Calculated properties

Formula & System & Functional & Remark & Result \\
\hline
Si(111) with every top Si atom bearing a single H & etch step (*Si)3SiF + HCl(g) → (*Si)2SiClF + *SiH (HCl breaking the Si-Si back bond), lateral cell area of 1.15 nm² & transition-state theory on RPBE//r2SCAN+rVV10 & r2SCAN+rVV10 missed its lab check on barriers & log10(rate/s⁻¹) per free site, from the gas at 1 Torr and 25 °C -31.2; log10(rate/s⁻¹) per free site, from the gas at 1 Torr and 250 °C -16.5; log10(rate/s⁻¹) per free site, from the gas at 1 Torr and 600 °C -8.6 \\
α-cristobalite SiO2(101) at a hydroxyl coverage of 4.9 nm⁻² (one OH per silanol Si) & reaction O-H* + NbCl5 → O-NbCl4* + HCl (first ligand exchange), periodic cell with a 1.63 nm² cross section & transition-state theory on HSE06-D3(BJ)//r2SCAN+rVV10 & r2SCAN+rVV10 missed its lab check on barriers & log10(r/s⁻¹) per free site from the gas at 1 Torr and 300 °C 4.2; log10(r/s⁻¹) per free site from the gas at 1 Torr and 400 °C 3.6; log10 of the rate constant (s⁻¹) for reaction from the adsorbed state at 100 °C 5.3; log10 of the rate constant (s⁻¹) for reaction from the adsorbed state at 200 °C 6.8; log10 of the rate constant (s⁻¹) for reaction from the adsorbed state at 300 °C 7.8; log10 of the rate constant (s⁻¹) for reaction from the adsorbed state at 400 °C 8.5 \\
Si0.5Ge0.5(100)-(2×1), with one H on each dimer atom & etch step (*Ge)(*GeH)(*Si)SiH + H2O(g) → (*Ge)(*GeH)SiH(OH) + *SiH (H2O breaking the Si-Si back bond), at the Si that starts bonded to H at 1.49, Si at 2.36, Ge at 2.40 and Ge at 2.45 Å, whose 2.36 Å bond breaks, 1.22 nm² cell & transition-state theory on rev-vdW-DF2//r2SCAN+rVV10 & r2SCAN+rVV10 missed its lab check on barriers; one random arrangement of the alloy & log10(r/s⁻¹) for barrier crossing per vacant site from the gas at 1 Torr and 25 °C -18.3; log10(r/s⁻¹) for barrier crossing per vacant site from the gas at 1 Torr and 250 °C -9.5; log10(r/s⁻¹) for barrier crossing per vacant site from the gas at 1 Torr and 600 °C -4.6; log10 of the rate constant in s⁻¹ for reaction from the adsorbed state at 25 °C -12.2; log10 of the rate constant in s⁻¹ for reaction from the adsorbed state at 250 °C -2.2 \\